[DFT (PBEsol)] orthorhombic Ru2Ti2C3N [Cmmm, #65], constrained to the Ti2Nb2C3N lattice: DOS near E_F (about ±0.2 eV) = 0.665 states/eV per atom
[DFT-LDA] tetragonal HfSb2 [I4/mcm, #140]: DOS near E_F (about ±0.2 eV) = 0.248 states/eV per atom